DFT results

| Compound | System | Functional | Remark | Result |
|---|---|---|---|---|
| Cl_O in amorphous In-Ga-Zn-O (In:Ga:Zn = 3:1:1) | at an O site originally bonded to Zn at 2.07 Å, In at 2.12 Å, In at 2.16 Å, In at 2.22 Å | DD-PBE0 | a learned potential made the glass; not checked against measurements; one site in one model; the ion has left its site, so it's more like an interstitial near a neutral vacancy | E_CBM - E(-/+) -0.70 eV |
| O vacancy holding one H in amorphous In-Zn oxide (In:Zn = 1:1) | mean over sites | HISS | a learned potential made the glass; not checked against measurements; leaves out sites that trap nothing, so probably too deep for the whole film; some of its traps are shallow in r2SCAN, and may ionise in a larger cell | E_CBM - E(-/+) -0.81 eV; (+1/-1) charge transition level below the conduction band minimum, after any downhill hop in each charge state -0.88 eV |
| interstitial O in amorphous In-Ga-Zn-O with an In:Ga:Zn atomic ratio of 2:1:2 | mean over sites | HSE06 (relaxed in HSE06) | a learned potential made the glass; not checked against measurements, and a related check on crystals missed | E_CBM - E(-/0) 0.31 eV; E_CBM - E(2-/-) 1.21 eV; E(2-/0) - E_VBM 1.59 eV; E(-/0) - E_VBM 2.06 eV; E(2-/-) - E_VBM 1.16 eV |
| N on O's site in amorphous InGaZnO4 of low density (5.53 g/cm³) | at an O site originally bonded to Ga at 1.81 Å, Ga at 1.90 Å, In at 2.14 Å | r2SCAN | a learned potential made the glass; not checked against measurements, and a related check on crystals missed; a single hole may be bound too weakly; one site in one model | E_CBM - E(0/+) 1.35 eV; E_CBM - E(-/0) 0.26 eV; E(0/+) - E_VBM 0.01 eV; E(-/0) - E_VBM 1.10 eV |
| N_O in amorphous In-Ga-Zn-O (In:Ga:Zn = 1:2:1) | at an O site originally bonded to Ga at 1.82 Å, Ga at 1.85 Å, Ga at 2.09 Å | r2SCAN | a learned potential made the glass; not checked against measurements, and a related check on crystals missed; a single hole may be bound too weakly; one site in one model; includes a lasting rearrangement of the glass | E_CBM - E(0/+) 0.17 eV; E_CBM - E(-/0) 0.61 eV; E(0/+) - E_VBM 1.23 eV; E(-/0) - E_VBM 0.80 eV |
| N on O's site in amorphous In-Zn oxide (In:Zn = 2:1) | mean over sites | HISS | a learned potential made the glass; not checked against measurements, and a related check on crystals missed | E_CBM - E(-/+) 0.64 eV; E(-/+) - E_VBM 2.14 eV |
| interstitial H in amorphous In-Ga-Zn-O with an In:Ga:Zn atomic ratio of 4:2:3 | mean over samples | HSE06 | a learned potential made the glass; not checked against measurements; the RPA puts such levels lower in energy; some of its traps are shallow in r2SCAN, and may ionise in a larger cell | defect level +1/-1 below EC (positive = below the CBM), with each charge state at its minimum-energy site -0.77 eV |
| N_O in amorphous In-Ga-Zn-O (In:Ga:Zn = 4:1:1) | at an O site originally bonded to In at 2.07 Å, In at 2.10 Å, In at 2.23 Å | HISS | a learned potential made the glass; not checked against measurements, and a related check on crystals missed; one site in one model | E_CBM - E(-/+) 0.35 eV; E(-/+) - E_VBM 2.75 eV |
| amorphous gallium zinc oxide (5:1 Ga:Zn) with one O replaced by N | at an O site originally bonded to Ga at 1.81 Å, Ga at 1.87 Å, Ga at 1.96 Å | HISS | a learned potential made the glass; not checked against measurements, and a related check on crystals missed; one site in one model | E_CBM - E(-/+) 2.13 eV; E(-/+) - E_VBM 2.26 eV |
| (O2)_i in a-GaZnO (Ga:Zn = 1:2) | at a site beside a void where it rests at charge 0 as a triplet O2 molecule, with O bonded to no metal, and O bonded to Zn at 2.48 Å | HSE06 (relaxed in HSE06) | a learned potential made the glass; not checked against measurements, and a related check on crystals missed; one site in one model; includes a lasting rearrangement of the glass | E_CBM - E(2-/0) 0.72 eV; E_CBM - E(-/0) 0.76 eV; E_CBM - E(2-/-) 0.69 eV |
| N_O in amorphous In-Ga-Zn-O (In:Ga:Zn = 2:2:1) | at an O site originally bonded to Ga at 1.83 Å, Ga at 1.87 Å, In at 2.19 Å | HSE06 (relaxed in HSE06) | a learned potential made the glass; not checked against measurements, and a related check on crystals missed; the RPA puts such levels lower in energy; one site in one model | E_CBM - E(-/+) 0.85 eV |
| O at an interstitial site in amorphous In-Ga oxide (In:Ga = 1:1 at. ratio) | mean over sites | HISS | a learned potential made the glass; not checked against measurements, and a related check on crystals missed | E_CBM - E(2-/0) 1.33 eV; E(2-/0) - E_VBM 2.30 eV |
| amorphous indium zinc oxide (5:1 In:Zn) with one O replaced by Cl | at an O site originally bonded to In at 2.04 Å, In at 2.07 Å, In at 2.11 Å | HSE06 | a learned potential made the glass; not checked against measurements; one site in one model | E_CBM - E(-/+) -1.76 eV |
| (O2)_i in a-InGaO (In:Ga = 2:1) | at a site beside a void where it rests at charge 0 as a triplet O2 molecule, with O bonded to no metal, and O bonded to no metal | HSE06 | a learned potential made the glass; not checked against measurements, and a related check on crystals missed; one site in one model; includes a lasting rearrangement of the glass | E_CBM - E(2-/0) 0.18 eV; E_CBM - E(2-/-) 0.27 eV |
| oxygen vacancy in amorphous indium–gallium–zinc oxide (In:Ga:Zn atomic ratio 2:1:3) | 162-atom sample no. 4 | HSE06 | a learned potential made the glass; not checked against measurements; the RPA puts such levels lower in energy; corrected for the glass's own relaxation | defect level +2/0 below EC (positive = below the CBM), with each charge state at its minimum-energy site -0.55 eV |
| oxygen vacancy in amorphous indium–gallium–zinc oxide (In:Ga:Zn atomic ratio 10:1:1) | 177-atom sample no. 1 | HSE06 | a learned potential made the glass; not checked against measurements; the RPA puts such levels lower in energy | defect level +2/0 below EC (positive = below the CBM), with each charge state at its minimum-energy site -0.53 eV |